First-principles data

At the ωB97M-V//ωB97X-D3(BJ) level, gas-phase V(N(CH$_{3}$)$_{2}$)4 + HCOOH → V(N(CH$_{3}$)$_{2}$)3(HCOO) + HN(CH$_{3}$)$_{2}$ shows a ratio of the Eckart tunneling-corrected to the uncorrected rate constant for the highest TS at 100 °C of 1, a ratio of the Eckart tunneling-corrected to the uncorrected rate constant for the highest TS at 200 °C of 1, a ratio of the Eckart tunneling-corrected to the uncorrected rate constant for the highest TS at 300 °C of 1 and a ratio of the Eckart tunneling-corrected to the uncorrected rate constant for the highest TS at 400 °C of 1.